Simulation summary

Calculations on Ga on the Zn site paired with N on the O site in InGaZnO4 in P2/m (Ga and Zn ordered in rows, charge +1, spin 1/2, on the O site with 2 Ga and 2 Zn at a mean 2.03 Å, about Cs symmetry, nucleus: N with 3 Ga at 1.93 to 1.96 Å, part of the defect and with the most spin) with PBEsol on HSE06 geometries yield an a_iso(¹⁴N) of 24.6 MHz, a nitrogen-14 anisotropic hyperfine parameter (A∥ − a)/2 of 34.2 MHz, a ¹⁴N nuclear quadrupole coupling constant of 3.23 MHz and a spin-up minus spin-down electron count in the atom's Voronoi cell of 0.730 electrons.